DFT results

r²SCAN+rVV10//rev-vdW-DF2 predicts that the reaction CH3CH(CH3)OH* → CH3C(CH3)OH* + H* on Rh(111) precovered with 9.9 CO per nm² (1.01 nm² cell) (remark: the same calculation in rev-vdW-DF2 missed its lab check on clean surfaces' barriers; the barrier may be too low, as DFT didn't follow the whole path; any barrier to entering the layer is left out; the slab's lower magnetic state isn't used) has a transition-state energy referenced to the vapor-phase reactant of -0.28 eV. RPBE//rev-vdW-DF2 gives SiH3CH3_ads → SiH2CH3_ads + H_ads on silicon-terminated tetragonal WSi2(112) a transition-state energy referenced to the vapor-phase reactant of 0.62 eV. RPBE//rev-vdW-DF2 predicts that the reaction Ir(MeCp)(chd)* → Ir(cyclo[C(CH2)CHCHCHCH])(chd)* + H* on Ir(111) precovered with 5.0 O per nm² (1.61 nm² cell, chd: 1,3-cyclohexadiene) (remark: any barrier to entering the layer is left out) has a transition-state energy referenced to the vapor-phase reactant of 1.23 eV. rev-vdW-DF2 gives SiH(CH3)3* → Si(CH3)3* + H* on Ru(0001) precovered with 11.8 Si/nm² (1.02 nm² surface supercell) (remark: this method missed its lab check on clean surfaces' barriers; the surface itself rearranges; counts from the reactant's rearranged layer) a transition-state energy referenced to the vapor-phase reactant of -0.23 eV. r²SCAN+rVV10//rev-vdW-DF2 predicts that MoCl5* dissociation to MoCl4* + Cl* on NH/Mo(110) with 5.3 NH species/nm² (1.12 nm² surface supercell) (remark: the same calculation in rev-vdW-DF2 missed its lab check on clean surfaces' barriers; the layer rearranges into a higher form than its reference, and a lower one may exist; further bonds break past the saddle) has a transition-state energy referenced to the vapor-phase reactant of -6.32 eV. RPBE//rev-vdW-DF2 predicts that the IrSi(011) surface reaction cyclo[CH2CH2CH2CH2CH2CH2CH2CH2]* → cyclo[CH2CH2CH2CH2CH2CH2CH2CH]* + H* (silicon termination, unit cell with b < a < c) has a transition-state energy referenced to the vapor-phase reactant of 1.42 eV. optB88-vdW//rev-vdW-DF2 gives Al(CH3)2Cl* → Al(CH3)2* + Cl* on the Al-terminated Al3Ti(110) surface (remark: the same calculation in rev-vdW-DF2 missed its lab check; only an estimate, as no saddle converged; the top lies below the separated reactants or products) a transition-state energy referenced to the vapor-phase reactant of -1.06 eV. rev-vdW-DF2 gives the CoSi(100) surface reaction SiCl3N(C(CH3)(NCH(CH3)2))(CH(CH3)2) → iPr-amd + SiCl3 (Co/Si termination, all species adsorbed) (iPr-amd: N,N'-diisopropylacetamidinate) (remark: this method missed its lab check; only an estimate, as no saddle converged; further bonds break past the saddle) a transition-state energy referenced to the vapor-phase reactant of -0.20 eV. RPBE//rev-vdW-DF2 gives the reaction Ti(N(CH3)2)4* → Ti(CH3NCH2)(N(CH3)2)3* + H* on Si-terminated TiSi(210) (axes b < c < a) a transition-state energy referenced to the vapor-phase reactant of 1.40 eV. rev-vdW-DF2 gives the reaction Ni(iPr-amd)2* → Ni(CH3CH(CH2)NC(CH3)NCH(CH3)CH3)(iPr-amd)* + H* on Al/Ni-terminated NiAl(110) precovered with 8.5 H per nm² (1.64 nm² cell, iPr-amd: N,N'-diisopropylacetamidinate) (remark: this method missed its lab check on clean surfaces' barriers; any barrier to entering the layer is left out) a transition-state energy referenced to the vapor-phase reactant of 0.20 eV. RPBE//rev-vdW-DF2 gives SiHCl3* ⟶ SiHCl2* + Cl* at the Si-terminated (011) facet of PtSi (lattice constants b < a < c) (remark: the saddle is mainly another motion than the bond's breaking) a transition-state energy referenced to the vapor-phase reactant of 0.92 eV. RPBE//rev-vdW-DF2 gives the reaction Ni(iPr-amd)2* → Ni(CH3CH(CH3)NC(CH3)NC(CH3)CH3)(iPr-amd)* + H* on Ni-terminated δ-Ni2Si(100) (axes b < a < c) (iPr-amd: N,N'-diisopropylacetamidinate) (remark: the barrier may be too low, as DFT didn't follow the whole path) a transition-state energy referenced to the vapor-phase reactant of 1.25 eV. RPBE//rev-vdW-DF2 gives the reaction SiH4* → SiH3* + H* on Si-terminated tetragonal MoSi2(112) precovered with 4.0 N(CH3)2 per nm² (1.24 nm² surface supercell) (remark: the saddle has no imaginary mode on a rigid slab) a transition-state energy referenced to the vapor-phase reactant of 1.69 eV and a ΔE_a,app (covered − clean), with gas-phase reference states of 0.99 eV. r²SCAN+rVV10//rev-vdW-DF2 predicts that the reaction SiH3I* → SiH2I* + H* on Ru/Si-terminated CsCl-type RuSi(110) (remark: the same calculation in rev-vdW-DF2 missed its lab check; it probably has a faster way to split) has a transition-state energy referenced to the vapor-phase reactant of -1.59 eV. optB88-vdW//rev-vdW-DF2 predicts that the reaction AlCl3* → AlCl2* + Cl* on Al-terminated θ-CuAl2(001) precovered with 21.9 Cu per nm² (1.46 nm² cell) (remark: the same calculation in rev-vdW-DF2 missed its lab check on clean surfaces' barriers; the layer has a lower arrangement that the search missed; the barrier may be too high, as the path starts above the reactants' lowest state; the saddle has no imaginary mode on a rigid slab; the surface itself rearranges; counts from the reactant's rearranged layer; the top may be too high, as its layer is in a higher form than the reactant's; the layer is metastable; the saddle is mainly another motion than the bond's breaking) has a transition-state energy referenced to the vapor-phase reactant of -1.50 eV and a ΔE_a,app (covered − clean), with gas-phase reference states of 0.14 eV. RPBE//rev-vdW-DF2 predicts that SiI3 transfer from adsorbed cyclo[CH(SiI3)CHCHCHCH] to the Si-terminated C49-TiSi2(021) surface (axes a < c < b) to leave adsorbed Cp has a transition-state energy referenced to the vapor-phase reactant of 1.34 eV. rev-vdW-DF2 predicts that the reaction AlH(CH3)2* → AlH(CH3)* + CH3* on Al/Ir-terminated IrAl(110) (remark: this method missed its lab check; it probably has a faster way to split) has a transition-state energy referenced to the vapor-phase reactant of -2.49 eV. rev-vdW-DF2 gives AlI* → Al* + I* on Al-terminated Al3Ta(110) (remark: this method missed its lab check; the saddle has no imaginary mode on a rigid slab) a transition-state energy referenced to the vapor-phase reactant of -1.58 eV. optB88-vdW//rev-vdW-DF2 gives SiHI3* dissociation to SiHI2* and I* on NiSi(010) with mixed Ni/Si termination (indexed with b < a < c) (remark: the same calculation in rev-vdW-DF2 missed its lab check; a reactant or product has no intact minimum) a transition-state energy referenced to the vapor-phase reactant of -2.29 eV. rev-vdW-DF2 gives the surface reaction Al(iPr-amd)Cl2(ads) → AlCl2(ads) + iPr-amd(ads) on CoAl(110) (Al/Co termination) (iPr-amd: N,N'-diisopropylacetamidinate) (remark: this method missed its lab check) a transition-state energy referenced to the vapor-phase reactant of -1.52 eV. optB88-vdW//rev-vdW-DF2 predicts that the reaction SiHCl3* → SiCl3* + H* on Si-terminated CoSi2(111) precovered with 9.0 Cl per nm² (1.12 nm² cell) (remark: the same calculation in rev-vdW-DF2 missed its lab check on clean surfaces' barriers; the barrier may be too high, as the path starts above the reactants' lowest state; the surface itself rearranges; the layer rearranges into a higher form than its reference, and a lower one may exist; may include a further rebuilding of the surface) has a transition-state energy referenced to the vapor-phase reactant of 2.30 eV and a ΔE_a,app (covered − clean), with gas-phase reference states of 2.10 eV.